First-principles data

Q: What does r²SCAN give for tetragonal GeN<sub>2</sub>Sr<sub>2</sub> (P4<sub>2</sub>/mbc)?
A: The mean Bader basin volume (Sr) is 18.0 Å³, the mean Bader basin volume (Ge) is 20.2 Å³ and the mean Bader basin volume (N) is 18.5 Å³.

Task: estimate the r2SCAN+U result for tetragonal BaCu<sub>2</sub>F<sub>8</sub>Pb (I422).
Answer: mean Bader basin volume (Ba) 23.3 Å³, mean Bader basin volume (Pb) 20.1 Å³, mean Bader basin volume (Cu) 11.3 Å³ and mean Bader basin volume (F) 14.8 Å³